## single cobalt adatom on molybdenum (110) subjected to 3% in-plane biaxial compression
RPBE results
remark: the same calculation in r2SCAN+rVV10 missed its lab check on metal adatoms; functionals disagree on its spin
adsorption energy from the free atom (negative if bound): -3.944 eV

## individual Mg atom on the (110) surface of Rh
RPBE results
remark: the same calculation in r2SCAN+rVV10 missed its lab check on metal adatoms
adsorption energy from the free atom (negative if bound): -2.541 eV

## atomic In on a single ZrS2 sheet (1T polytype, isolated adatom)
HSE06+D3(BJ)//r2SCAN+rVV10 results
remark: the same calculation in r2SCAN+rVV10 missed its lab check on metal adatoms; D3's coefficients switch near this geometry; the program warned about an electronic state; may depend on the cell and k-mesh
adsorption energy from the free atom (negative if bound): -2.492 eV

## single Pt adatom on the bare wurtzite ZnO(10-10) surface
rev-vdW-DF2 results
remark: the same calculation in r2SCAN+rVV10 missed its lab check on metal adatoms; the adatom is metastable, as it's lower once it enters or rearranges the surface
adsorption energy from the free atom (negative if bound): -3.018 eV

## isolated Y adatom on the bare MgO(100) surface
rev-vdW-DF2 results
remark: the same calculation in r2SCAN+rVV10 missed its lab check on metal adatoms
adsorption energy from the free atom (negative if bound): -1.762 eV

## single Co adatom on the Cu(111) surface whose outermost layer is one-quarter Ti
DFT-PBEsol results
remark: the same calculation in r2SCAN+rVV10 missed its lab check on metal adatoms; the adatom is metastable, as it's lower once it enters or rearranges the surface; functionals disagree on its spin; the added element's arrangement is assumed
adsorption energy from the free atom (negative if bound): -4.243 eV

## individual S atom on the (0001) surface of Os
r2SCAN+rVV10 results
remark: not checked against measurements
adsorption energy from the free atom (negative if bound): -5.984 eV

## isolated Bi adatom on the bare GaN(10-10) surface
DFT-PBEsol results
remark: the same calculation in r2SCAN+rVV10 missed its lab check on metal adatoms
adsorption energy from the free atom (negative if bound): -2.208 eV

## individual W atom on the (110) surface of Ir
RPBE results
remark: the same calculation in r2SCAN+rVV10 missed its lab check on metal adatoms
adsorption energy from the free atom (negative if bound): -7.126 eV

## single Re adatom on bare α-quartz SiO2(0001), closed by siloxane bridges
HSE06+D3(BJ)//r2SCAN+rVV10 results
remark: the same calculation in r2SCAN+rVV10 missed its lab check on metal adatoms; the adatom is metastable, as it's lower once it enters or rearranges the surface
adsorption energy from the free atom (negative if bound): -0.350 eV

## isolated Bi adatom on the bare GaAs(110) surface
r2SCAN+rVV10 results
remark: this method missed its lab check on metal adatoms
adsorption energy from the free atom (negative if bound): -1.774 eV

## individual Ge atom on the (111) surface of Ag
r2SCAN+rVV10 results
remark: not checked against measurements
adsorption energy from the free atom (negative if bound): -3.025 eV

## one adsorbed vanadium atom on a dimerized Si(100)-(2×1) surface whose dimer atoms each carry a single chlorine atom
HSE06+D3(BJ)//r2SCAN+rVV10 results
remark: the same calculation in r2SCAN+rVV10 missed its lab check on metal adatoms; the adatom is metastable, as it's lower once it enters or rearranges the surface; may depend on the cell and k-mesh
adsorption energy from the free atom (negative if bound): -3.224 eV

## adsorbed Hf monomer on the clean (0001) surface of beta-Si3N4
r2SCAN+rVV10 results
remark: this method missed its lab check on metal adatoms; a lower site may have been missed; the adatom is metastable, as it's lower once it enters or rearranges the surface; the surface is metastable, as it has a lower form
adsorption energy from the free atom (negative if bound): -8.329 eV

## isolated O adatom on the bare RuO2(110) surface
r2SCAN+rVV10 results
remark: not checked against measurements; the slab's magnetism may be an artefact
adsorption energy from the free atom (negative if bound): -3.967 eV

## a single V adatom on Ta(110)
r2SCAN+rVV10 results
remark: this method missed its lab check on metal adatoms
adsorption energy from the free atom (negative if bound): -4.447 eV

## B (isolated adatom) on TaN (cubic phase, bare (100) surface, distorted)
rev-vdW-DF2 results
remark: not checked against measurements; a lower site may have been missed; the adatom is metastable, as it's lower once it enters or rearranges the surface; a soft, vacancy-free slab, unlike the real crystal
adsorption energy from the free atom (negative if bound): -5.614 eV

## isolated Nb adatom on the bare ZrN(100) surface
r2SCAN+rVV10 results
remark: this method missed its lab check on metal adatoms; the program warned about an electronic state
adsorption energy from the free atom (negative if bound): -3.775 eV

## a single Ir adatom on diamond(111), with one H on each top C atom
r2SCAN+rVV10 results
remark: this method missed its lab check on metal adatoms; it has partly or wholly broken a bond of the surface
adsorption energy from the free atom (negative if bound): -2.337 eV